Ni$_4$Ge$_3$Si (space group P2$_1$/m, monoclinic) / r2SCAN meta-GGA / DOS(E$_F$) 0.27 per eV per atom
Mg$_3$CuAu$_2$ (space group Cmmm, orthorhombic) / r2SCAN meta-GGA / CIELAB lightness L* 94 / colour parameter a* -1 / CIE b* 1 / chroma C* 1
CsEr$_3$Se$_5$ (space group Pnma, orthorhombic) / r2SCAN+rVV10 (remark: 4f levels left out) / energy above the hull (EAH) 0.0 meV/atom / mass per unit volume 6.32 g/cm3
thallium niobate (space group R$\bar{3}$, rhombohedral) / r2SCAN+rVV10 / Bader volume averaged over Tl sites 28.1 Å³ / Bader volume averaged over Nb sites 9.2 Å³ / Bader volume averaged over O sites 14.9 Å³
Zn$_3$Ga$_2$Al$_3$ (space group Immm, orthorhombic) / r2SCAN meta-GGA / average volume per atom 15.8 Å^3/atom
Ba$_2$SbSe$_3$ (space group Immm, orthorhombic) / r2SCAN+rVV10 / free-carrier plasma energy without interband screening 2.56 eV / minimum Drude plasma frequency over polarization directions 0.25 eV / lowest-energy plasmon 1.40 eV / width of the transparency window above the plasmon 1.73 eV / percentage of solar radiation absorbed by an opaque slab 62 % / visible transmittance T$_{vis}$ at a film thickness of 10 nm 74 %
manganese thiochromite (space group C2/m, monoclinic) / HSE06 hybrid DFT / computed minimum vertical gap between the valence and conduction bands 1.94 eV
La$_2$TiAu$_3$Ge$_4$ (space group P$\bar{4}$m2, tetragonal) / r2SCAN meta-GGA / nearest-neighbour Au–Ge distance 2.55 Å / nearest-neighbour Ti–Ge distance 2.64 Å / nearest-neighbour La–Au distance 3.32 Å
Tl$_2$ReCl$_4$F$_2$ (space group C2/m, monoclinic) / r2SCAN+rVV10 / separation of the two highest valence bands in the VBM spin channel 0.01 eV
Ba3FeN3 (space group P63/m) / r2SCAN meta-GGA / ⟨q$_{Bader}$⟩(Ba) 1.24 e / ⟨q$_{Bader}$⟩(Fe) 0.87 e / ⟨q$_{Bader}$⟩(N) -1.50 e
V$_2$Zn$_3$ (space group I4/mmm, tetragonal) / r2SCAN meta-GGA / ⟨q$_{Bader}$⟩(V) 0.60 e / ⟨q$_{Bader}$⟩(Zn) -0.40 e
La$_2$SiCl$_2$ (space group P$\bar{3}$m1, trigonal) / r2SCAN+rVV10 shifted to the HSE06 gap / refractive index n (λ → ∞) 3.29 / optical permittivity ε$_{opt}$ 10.8 / real refractive index (589 nm) 2.55 / optical birefringence (λ → ∞) 0.620 / Δn at 589 nm 1.432 / direct optical absorption onset E$_{onset}$ at 1 μm⁻¹ 0.90 eV
Sc2BiS (space group R3m) / r2SCAN meta-GGA / CIELAB lightness L* 75 / colour parameter a* 2 / CIE b* 6 / chroma C* 6
Sr$_2$CoCuN (space group P4/mmm, tetragonal) / r2SCAN meta-GGA / ⟨q$_{Bader}$⟩(Sr) 1.31 e / ⟨q$_{Bader}$⟩(Co) 0.02 e / ⟨q$_{Bader}$⟩(Cu) -1.09 e / ⟨q$_{Bader}$⟩(N) -1.54 e
CuZn$_3$Al$_{12}$ (space group P4/mmm, tetragonal) / r2SCAN meta-GGA / reflectance at a wavelength of 450 nm 86 % / reflectance at a wavelength of 550 nm 84 % / reflectance at a wavelength of 633 nm 79 % / reflectance at a wavelength of 650 nm 77 %
PbEuI4 (space group C2/m) / r2SCAN+rVV10 shifted to the HSE06 gap / refractive index n for 589 nm light polarised nearly normal to the b–c plane 2.11 / refractive index (589 nm, 3° from c) 2.16 / refractive index along the b axis at 589 nm 2.18